formula  symmetry  method  result
CrRh6Zn  P4/mmm  r2SCAN meta-GGA  largest sphere-integrated spin magnetic moment 2.52 μB
NiTeS  P3m1  r2SCAN+rVV10  L* 86; redness (a*) -3; yellowness (b*) 6; C*ab 7
Ag4Sn2Te5  R-3m  r2SCAN+rVV10  mean ε2 over 800–2500 nm (interband only, no Drude term) 17
Mg2TiRh4Ga  P4/mmm  r2SCAN meta-GGA  computed electronic band gap 0.00 eV
Hf2TaBi  P4/mmm  r2SCAN meta-GGA  Ta quadrupolar coupling constant CQ (absolute value) 2446 MHz; highest ν_NQR(Ta) 524 MHz; EFG tensor eigenvalue Vzz for Bi 23.3 ×10²¹ V/m²; EFG asymmetry (Bi) 0.00; Bi quadrupolar coupling constant CQ (absolute value) 238 MHz; highest ν_NQR(Bi) 39.7 MHz
CaMg2I6  C2/m  r2SCAN+rVV10  computed spin-orbit-corrected direct band-gap energy 3.74 eV
ZrNbPd  P4/nmm  r2SCAN meta-GGA  L* 79; redness (a*) 2; yellowness (b*) 2; C*ab 2
Sr3RhTi2O9  P-3m1  r2SCAN meta-GGA  (ρλ)_max (worst transport axis) 162 ×10⁻¹⁶ Ω m²; spin polarization of the current -100 %
Cs2PdAuBr6  I4/mmm  r2SCAN+rVV10  wavelength of the reflectance dip 410 nm; dip reflectance 4 %
HfZr2Al2  P4/mbm  r2SCAN meta-GGA  elastic shear modulus 77.5 GPa; modulus of elasticity 190 GPa; Poisson's ratio σ 0.23; crystal density 6.80 g/cm^3; bulk modulus under hydrostatic loading 115 GPa; universal anisotropy 0.75
SrCu4Au3O12  Im-3  r2SCAN meta-GGA  logarithmic derivative of the magnetic moment with respect to volume 0.54; bulk modulus under hydrostatic loading 182 GPa
Fr2AsBr5  I4mm  r2SCAN with spin–orbit coupling  valence-band spin splitting 0.00 meV; spin splitting of the conduction band 5 meV; conduction band spin splitting parameter αc 0.12 eV Å
RbPbClF2  Cmcm  r2SCAN meta-GGA  me*[100] 0.89 m0; electron effective mass me* along the c direction 1.3 m0; b-axis electron effective mass 1.8 m0
FrK3I4  P2/c  r2SCAN+rVV10  shortest K–I bond length 3.43 Å; shortest Fr–I bond length 3.78 Å
HfMn3Rh4  Im-3m  r2SCAN meta-GGA  mean net atomic charge of Hf from Bader analysis 1.70 e; mean net atomic charge of Mn from Bader analysis 0.78 e; mean net atomic charge of Rh from Bader analysis -1.01 e
NpSb2  Cmce  r2SCAN+rVV10  Sb–Sb nearest-neighbor distance 2.86 Å; shortest Np–Sb bond length 3.14 Å
BaCN2  R-3c  r2SCAN shifted to the HSE06 gap  n∞ 1.83; ε∞ 3.34; real part of the complex refractive index at 589 nm 1.87; optical birefringence (λ → ∞) 0.302; Δn at 589 nm 0.334; Abbe's number 25
Ag2ZrSn  P4/mmm  r2SCAN meta-GGA  mean net atomic charge of Ag from Bader analysis -0.43 e; mean net atomic charge of Zr from Bader analysis 1.42 e; mean net atomic charge of Sn from Bader analysis -0.55 e
ordered Ti2Ga0.5Al2.5  P4/m  r2SCAN meta-GGA  mean net atomic charge of Ti from Bader analysis 0.85 e; mean net atomic charge of Ga from Bader analysis -1.25 e; mean net atomic charge of Al from Bader analysis -0.43 e
AlCr4S8  F-43m  r2SCAN meta-GGA  bare intraband plasma frequency ħω_p 0.84 eV; lowest bulk plasmon energy 21.00 eV; fraction of incident sunlight absorbed by an opaque specimen 72 %; visible light transmittance of a 10 nm film 51 %; mean ε2 over 800–2500 nm (interband only, no Drude term) 3.3
NiSb3(PO4)6  R3  r2SCAN+U  elastic shear modulus 48.4 GPa; modulus of elasticity 119 GPa; Poisson's ratio σ 0.23; crystal density 3.76 g/cm^3; bulk modulus under hydrostatic loading 72.2 GPa; universal anisotropy 0.32
thiospinel CuCr2S4  -  r2SCAN meta-GGA  C11 149 GPa; C12 71.7 GPa; C44 44.9 GPa
ScMo2AlC2 MAX phase  -  r2SCAN meta-GGA  ΔEf -0.43 eV atom⁻¹
Ra3Ni2H12  P-3m1  HSE06 hybrid DFT  computed electronic band gap 0.00 eV